DFT results

With HSE06, we obtain for Re3Se2Te4 (P-6m2, No. 187) (remark: doubtful: it includes the strain energy of another functional's geometry) a formation enthalpy of 0.05 eV/atom.
With r²SCAN, we obtain for ZnCu2LiSc4 (R-3m, No. 166) a formation enthalpy of -0.20 eV/atom.
Calculations on NiFe3Zr2 (R-3m, No. 166) with rVV10 (remark: not the ground state) yield a formation enthalpy of -0.30 eV/atom.
Calculations on In2Ag6Ni3 (C2/m, No. 12) with PBEsol yield a formation enthalpy of 0.07 eV/atom.